Crystal  Space group  System  Functional  Remark  Result
perovskite superlattice with SrTiO3 and BaTiO3 layered parallel to the (001) plane  -  2:2 cation layers per repeat, no external stress  GGA-PBEsol  not checked against measurements  energy relative to 0.5 perovskite SrTiO3 + 0.5 perovskite BaTiO3 13.8 meV per formula unit
substitutional As on a threefold-coordinated Si site with three O neighbors near the 4H-SiC/SiO2 interface (polar faces)  -  in a-SiO2 4.6 Å from interface 1, the Si-face 4H-SiC(0001)/a-SiO2 interface  HSE06 hybrid DFT  one site in one model; this method missed its lab check  isotropic As-75 hyperfine coupling of the atom with the most spin (charge state -1) 11.7 MHz
reaction Ru(dmbd)(CO)3* → Ru(CO)3* + dmbd* on Ru(0001)  -  dmbd: 2,3-dimethylbutadiene  optB88-vdW//rev-vdW-DF2  this method puts whole depositions too far uphill; a ligand is bound by another atom than usual  reaction energy (each species adsorbed separately) -0.34 eV
gas-phase elimination of an atomic chlorine anion from HfCl2Br⁻ to leave HfClBr  -  -  ωB97M-V//ωB97X-D3(BJ)  not checked against measurements; spin-contaminated  dissociation energy at 0 K 2.81 eV
gas-phase reaction Al(CH2CHCH2)(CH3)2 → Al(CH2CHCH)(CH3) + CH4  -  -  CCSD(T)//PBE0-D3(BJ)  not checked against measurements  reaction enthalpy at 298 K 82.9 kJ/mol
P–Mn pair (neutral atoms, isolated)  -  zero of energy at infinitely separated atoms, lowest electronic state obtained  scalar-relativistic r2SCAN  not checked against measurements  interaction energy (1.1 Å apart) 37.84 eV; interaction energy (1.2 Å apart) 24.02 eV; interaction energy (1.3 Å apart) 14.91 eV; interaction energy (1.4 Å apart) 8.733 eV; interaction energy (1.5 Å apart) 4.590 eV; interaction energy (1.6 Å apart) 1.846 eV
wurtzite gallium nitride  -  F_N–F_N center, charge 0, atom: F with 3 Ga at 1.92 to 2.35 Å and 1 F at 2.46 Å, part of the defect  PBEsol ΔSCF on r2SCAN geometries  such values missed their lab check, which had only other elements  core-level F 1s binding-energy shift (relative to F on N's site at charge +2) -1.68 eV
complex formation in aqueous solution according to [Cu(H2O)4]⁺ + C2H8N2 ⇄ [Cu(C2H8N2)(H2O)]⁺ + 3 H2O  -  ligand, in any protonation state: ethylenediamine  ωB97M-V/SMD//B3LYP-D4 with 12 explicit outer waters  this method missed its lab check; the method's mean absolute error on like measurements is 1.8 log units; a structure keeps a stray imaginary mode  log10 of the binding constant at 25 °C 7.7; standard Gibbs energy of reaction at 25 °C -43.9 kJ/mol
gas-phase reaction TaF4(SMe) → TaF4 + SMe  -  -  PBE0-D3(BJ)  not checked against measurements  bond dissociation enthalpy at 298 K 308.4 kJ/mol; reaction entropy at 298 K and 1 bar 165 J/(mol K)
gas-phase dissociation Zn(OEt)2⁻ → Zn(OEt) + OEt⁻  -  -  ωB97M-V//ωB97X-D3(BJ)  not checked against measurements  dissociation energy at 0 K 2.37 eV
dehydrated amorphous SiO2 surface exposing strained silicon atoms and bearing 1.4 free OH groups per square nanometer  -  surface O atom (bonded to 3 Si; 3.7 Å below the adsorbate-free surface's top heavy atom) beside reacted SiPh(OMe)3 (split into C8H11O2Si (on O) and CH3O (on Si)), adsorbed at a surface density of 0.69 × 10¹⁴ per cm²  r2SCAN on r2SCAN+rVV10 geometries  one small patch, and a learned potential made the glass; the surface is metastable, as it has a lower form; other products may be lower  Bader charge of O (ground state) -1.66 e; Bader charge of O (with the core hole, counting its charge) -0.98 e
low-density non-crystalline InGaZnO4 (mass density 4.75 g/cm³)  -  Ga atom (bonded to 4 O; 2.20 Å from the defect) at an O vacancy holding one H (charge +1; as H on metal; the missing O was bonded to 1 In, 1 Ga and 1 Zn; nearest metals Zn at 1.8 Å, Ga at 2.2 Å, In at 2.2 Å, Ga at 3.2 Å and Zn at 3.7 Å)  LAK on r2SCAN geometries  such values missed their lab check; a learned potential made the glass  quadrupole coupling C_Q of ⁷¹Ga 22.4 MHz
gaseous AlF(NH2)2  -  name: diamidofluoroaluminium  ωB97X-D3(BJ)  -  Hirshfeld charge on the Al atom 0.67 e; Hirshfeld charge on the F atom -0.31 e; Hirshfeld charge on each amido ligand -0.18 e
individual N2 molecule on an unsupported, one-atom-thick h-BN membrane perforated by removing one six-atom ring, with each of the 6 rim atoms bonded to one hydrogen atom  -  -  rev-vdW-DF2 on r2SCAN+rVV10 geometries  r2SCAN+rVV10 missed its lab check on the few such cases measured; partly strain, at r2SCAN+rVV10's lattice constant  energy relative to the free gas (at the transition state for passing through) 1.41 eV; barrier to pass through the sheet from its physisorption well 1.51 eV
Si(100)-(2×1) with every dimer capped by one OH and one H, the OH groups aligned on one side of the row  -  O atom (in MoO2; bonded to Mo; one of 2 alike) of the adsorbed product of the step O-H* + O-MoO2Cl* → (O)2MoO2* + HCl (earlier: MoO2Cl2 binds at O-H and loses Cl as HCl), adsorbed at a surface density of 0.85 × 10¹⁴ per cm²  HSE06 ΔSCF on r2SCAN+rVV10 geometries  its lab check passed, but had no case like this; the product may have lower forms; less sure, as electrons probably drifted into a level that the hole pulls down  core-level O 1s binding energy (from the vacuum level of the adsorbate-free surface, calibrated to one measured line) 535.27 eV
hafnium diantimonide (HfSb2)  Pnnm, No. 58  r2SCAN cell and atomic positions, with b > a > c  r2SCAN meta-GGA  -  ballistic conductance per area (across the (001) plane) 0.0905 ×10¹⁵ S/m²; ballistic conductance per area (across the (100) plane) 0.0674 ×10¹⁵ S/m²; ballistic conductance per area (across the (010) plane) 0.105 ×10¹⁵ S/m²; ballistic conductance per area (across the (110) plane) 0.0806 ×10¹⁵ S/m²; ballistic conductance per area (across the (101) plane) 0.0890 ×10¹⁵ S/m²; ballistic conductance per area (across the (011) plane) 0.0931 ×10¹⁵ S/m²
gas-phase dissociative electron attachment e⁻ + GaCpMe → GaCp + CH3⁻  -  -  CCSD(T)//ωB97X-D3(BJ)  not checked against measurements  thermochemical threshold energy at 0 K 0.19 eV
the aqueous cleavage of the Si-O bond of Si(OH)2F-OSiH3 (a cluster model of SiO2) by acid hydrolysis with H3O⁺  -  1 further explicit water, etchant at 1 mol/L, associative path  PBE0-D3(BJ)/SMD//B3LYP-D4  this method missed its lab check; the change with temperature is unreliable; a structure keeps a stray imaginary mode; with so few waters the separated reactants lie too high, so the etchant seems too reactive  log10 of the Eyring rate per bond in s⁻¹ (80 °C, 1 mol/L of etchant) -1.0; log10 of the Eyring rate per bond in s⁻¹ (160 °C, 1 mol/L of etchant) 0.1
Ca–Ta pair (neutral atoms, isolated)  -  zero of energy at infinitely separated atoms, lowest electronic state obtained  scalar-relativistic r2SCAN  not checked against measurements  interaction energy (0.3 Å apart) 8334.2 eV; interaction energy (0.35 Å apart) 5558.3 eV; interaction energy (0.4 Å apart) 3814.8 eV; interaction energy (0.45 Å apart) 2664.8 eV; interaction energy (0.5 Å apart) 1905.4 eV; interaction energy (0.6 Å apart) 1046.3 eV
molybdenite (molybdenum disulfide)  P63/mmc, No. 194  P_S–H_i center, 2H polytype, at the measured lattice, charge 0, atom: S with 3 Mo at 2.40 Å, 4.4 Å from the defect  r2SCAN ΔSCF  such values missed their lab check, which had only other elements  core-level S 2p binding-energy shift (relative to the perfect crystal) -0.08 eV; initial-state part of the S 2p shift (relative to the perfect crystal) -0.07 eV; final-state (screening) part of the S 2p shift (relative to the perfect crystal) -0.01 eV
aqueous cleavage of the Ge-N bond of Ge(OH)3-NHGeH3 (a cluster model of germanium oxynitride) by HF with H3O⁺  -  reactants plus 3 explicit H2O, preformed etchant complex conc. 1 M, associative mechanism  PBE0-D3(BJ)/SMD//B3LYP-D4  this method missed its lab check  Gibbs energy barrier at 25 °C (largest rise from the reactants or any minimum reached first) 54.7 kJ/mol; log10 of the Eyring rate per bond in s⁻¹ (25 °C, 1 mol/L of preassociated etchant) 3.2
gas-phase dissociation CHF2CF2CHF2⁻ (in loosely held pieces) → CHF2CF2CHF⁻ (as loosely held pieces) + F  -  parent molecule: 1,1,2,2,3,3-hexafluoropropane  ωB97M-V//ωB97X-D3(BJ)  not checked against measurements; the ion is at best metastable  dissociation energy at 0 K 2.39 eV
Os2Al3  I4/mmm, No. 139  N_i defect  GGA-PBEsol  not checked against measurements  formation energy relative to that of N's most stable site (extreme Os-rich limit, where a native defect costs no energy) 0.00 eV; formation energy relative to that of N's most stable site (extreme Al-rich limit, where a native defect costs no energy) 0.01 eV; formation energy relative to that of N's most stable site (chemical potentials midway between their two extremes) 0.00 eV
elementary step AlH(CH3)2* + TiBr4* → AlH(CH3)2Br* + TiBr3* on Al-terminated Al3Ti(110)  -  -  RPBE//rev-vdW-DF2  this method puts whole depositions too far uphill; the program warned about an electronic state  reaction energy (each species adsorbed separately) 0.14 eV
O-covered TiN(111) (1 ML O in the sites the next N layer would occupy), 1/3 of the O carrying H  -  reaction O-H* + RuCpEt(CO)2 → O-RuEt(CO)2* + CpH (RuCpEt(CO)2 = dicarbonyl(cyclopentadienyl)(ethyl)ruthenium), lateral cell area: 0.93 nm²  optB88-vdW//r2SCAN+rVV10  not checked against measurements  reaction energy (from the separated reactants to the separated products) -0.20 eV
gas-phase fragmentation of the MoClBr3⁻ anion to MoBr3⁻ and atomic chlorine  -  -  ωB97M-V//ωB97X-D3(BJ)  not checked against measurements  dissociation energy at 0 K 3.58 eV
cubic diamond (carbon)  -  Cr_i defect  r2SCAN meta-GGA  -  Bader charge of the Cr atom (defect charge +2) 1.22 e; Bader charge of the Cr atom (defect charge +1) 1.20 e; Bader charge of the Cr atom (defect charge 0) 1.13 e; Bader charge of the Cr atom (defect charge -1) 1.10 e
a-InGaZnO (In:Ga:Zn = 2:1:3)  -  Zn atom (bonded to 4 O; 3.62 Å from the defect) at an O vacancy holding two H (charge 0; as two H on metals; the missing O was bonded to 1 In and 2 Zn; nearest metals Zn at 2.2 Å, In at 2.2 Å, Zn at 2.4 Å, In at 2.9 Å and Zn at 3.2 Å)  r2SCAN meta-GGA  not checked against measurements; a learned potential made the glass; with the core hole its sign may differ  initial-state Zn 1s binding-energy shift (relative to its element's mean in the defect-free film) 0.15 eV; initial-state Zn 1s binding-energy shift (relative to the same atom without the defect) 0.09 eV
aqueous conversion of [Co(NH3)(OH)(H2O)4]⁺ (octahedral, quartet) to [Co(NH3)(OH)(H2O)2]⁺ (tetrahedral, quartet)  -  equation balanced using liquid H2O  PBE0-D3(BJ)/SMD//B3LYP-D4 with no outer waters  not checked against measurements; a structure keeps a stray imaginary mode  standard Gibbs energy change at 25 °C -5.3 kJ/mol
amorphous In-Zn oxide (In:Zn = 1:5)  -  In atom (neighbours O at 2.10, 2.11, 2.18, 2.22 and 2.34 Å; nearest metal Zn at 3.01 Å; 6.63 Å from the defect) at an O vacancy (charge +1; the missing O was bonded to 2 In and 2 Zn; nearest metals Zn at 2.0 Å, In at 2.3 Å, Zn at 2.5 Å, In at 2.9 Å and Zn at 3.3 Å)  HSE06 on r2SCAN geometries  a learned potential made the glass; it may ionize in a larger cell; this form is never the stable one in HSE06  net s spin on the atom (in its PAW sphere) 0.003 electrons; net p spin on the atom (in its PAW sphere) 0.000 electrons; net d spin on the atom (in its PAW sphere) 0.000 electrons
bare wurtzite ZnO(10-10)  -  ordered monolayer of the phosphonic acid C7H9O3P (R-PO(OH)2 → RPO3H* + H*, R = benzyl, H* on a surface anion), surface density 2.39 molecules per nm², 2 in each cell  BEEF-vdW on rev-vdW-DF2 geometries  not checked against measurements; protons moved, so the layer isn't quite the equation's product  reaction energy per molecule (from the uncoated surface and the gas, negative if favourable) -3.35 eV
bare NiAl(110)  -  C atom (in C4H10Ga; bonded to 2 H, C and Ga; one of 2 alike) of reacted GaEt3 (split into C4H10Ga (on Al and Ni) and C2H5 (on Al and Ni)), coverage 1.08 per nm²  PBEsol ΔSCF on r2SCAN+rVV10 geometries  not checked against measurements; other products may be lower  core-level C 1s binding-energy shift (relative to C bonded to 2 H, C and Ga in gaseous GaEt3, after adding the adsorbate-free surface's work function) -1.28 eV